{"compound": "a Si vacancy with added 3 H near the interface of SiO2 on the polar faces of 4H-SiC", "system": "0.7 Å into the 4H-SiC from interface 1, the Si face, (0001), of 4H-SiC against SiO2", "method": "HISS", "remark": "one site in one model; one charge is only metastable; the same calculation in HSE06 missed its lab check", "+1/0 CTL referenced to the 4H-SiC VBM [eV]": -0.01}